According to r²SCAN, ordered La-for-Mo substitution (1 per 16 Mo sites) in molybdenum (Mo) in Im$\bar{3}$m (Mo$_{15}$La (Pm-3m), neutral cell, [100] uniaxial tension with lateral and shear stresses relaxed) has a transverse strain (perpendicular to the load and to [010], at 10.5% tensile strain) of -2.5 %, a transverse strain (perpendicular to the load and to [010], at 11.2% tensile strain) of -2.7 %, a transverse strain (perpendicular to the load and to [010], at 11.9% tensile strain) of -2.9 % and a transverse strain (perpendicular to the load and to [010], at 12.5% tensile strain) of -3.1 %.
According to r²SCAN, silicon carbide (SiC) in P6$_{3}$mc (wurtzite, uniaxial tension along [10$\bar{1}$0], all other stress components relaxed) has a transverse strain (along [-12-10], at 1% tensile strain) of -0.2 %, a transverse strain (along [-12-10], at 2.5% tensile strain) of -0.4 %, a transverse strain (along [-12-10], at 5% tensile strain) of -0.7 %, a transverse strain (along [-12-10], at 7.5% tensile strain) of -1.0 %, a transverse strain (along [-12-10], at 10% tensile strain) of -1.1 % and a transverse strain (along [-12-10], at 12.5% tensile strain) of -1.2 %.
According to r²SCAN, ordered Hf-for-Cu substitution (1 per 16 Cu sites) in copper (Cu) in Fm$\bar{3}$m (neutral Cu$_{15}$Hf cell of space group Im-3m, uniaxial tension along [110], other stress components relaxed) has a transverse strain (perpendicular to the load and to [001], at 6% tensile strain) of 1.7 %, a transverse strain (perpendicular to the load and to [001], at 6.8% tensile strain) of 2.0 % and a transverse strain (perpendicular to the load and to [001], at 7.5% tensile strain) of 2.5 %.
According to r²SCAN, gallium nitride (GaN) in F$\bar{4}$3m ([110] tensile deformation with full transverse and shear relaxation) has a transverse strain (perpendicular to the load and to [001], at 1% tensile strain) of 0.1 %, a transverse strain (perpendicular to the load and to [001], at 2.5% tensile strain) of 0.2 %, a transverse strain (perpendicular to the load and to [001], at 5% tensile strain) of 0.5 %, a transverse strain (perpendicular to the load and to [001], at 7.5% tensile strain) of 0.7 %, a transverse strain (perpendicular to the load and to [001], at 10% tensile strain) of 1.0 % and a transverse strain (perpendicular to the load and to [001], at 12.5% tensile strain) of 1.3 %.
According to r²SCAN, ruthenium aluminide (RuAl) in Pm$\bar{3}$m ([210] tensile deformation with full transverse and shear relaxation) has a transverse strain (perpendicular to the load and to [001], at 15% tensile strain) of -3.1 %.
At the r²SCAN level, niobium nitride (NbN) in Fm$\bar{3}$m ([221] tensile deformation with full transverse and shear relaxation) (remark: in r2SCAN the structure is unstable, or nearly so, even before it's strained) shows a transverse strain (perpendicular to the load and to [1-10], at 1% tensile strain) of -0.2 %, a transverse strain (perpendicular to the load and to [1-10], at 2.5% tensile strain) of -0.6 %, a transverse strain (perpendicular to the load and to [1-10], at 5% tensile strain) of -1.2 %, a transverse strain (perpendicular to the load and to [1-10], at 6.2% tensile strain) of -1.4 %, a transverse strain (perpendicular to the load and to [1-10], at 7.5% tensile strain) of -1.6 % and a transverse strain (perpendicular to the load and to [1-10], at 8.1% tensile strain) of -1.6 %.
At the r²SCAN level, disilicon dinitride oxide (Si$_{2}$N$_{2}$O) in Cmc2$_{1}$ (sinoite structure, axes c < b < a, uniaxial tension along [001], other stresses relaxed) shows a transverse strain (perpendicular to the load and to [100], at 1% tensile strain) of -0.1 %, a transverse strain (perpendicular to the load and to [100], at 2.5% tensile strain) of -0.2 %, a transverse strain (perpendicular to the load and to [100], at 5% tensile strain) of -0.3 %, a transverse strain (perpendicular to the load and to [100], at 7.5% tensile strain) of -0.3 %, a transverse strain (perpendicular to the load and to [100], at 10% tensile strain) of -0.4 % and a transverse strain (perpendicular to the load and to [100], at 12.5% tensile strain) of -0.3 %.
According to r²SCAN, ruthenium (Ru) in Fm$\bar{3}$m ([211] tensile deformation with full transverse and shear relaxation) (remark: past the first instability in r2SCAN) has a transverse strain (along [01-1], at 7.5% tensile strain) of -1.9 %, a transverse strain (along [01-1], at 10% tensile strain) of -2.4 %, a transverse strain (along [01-1], at 12.5% tensile strain) of -2.8 %, a transverse strain (along [01-1], at 15% tensile strain) of -3.2 %, a transverse strain (along [01-1], at 17.5% tensile strain) of -3.5 % and a transverse strain (along [01-1], at 19% tensile strain) of -3.7 %.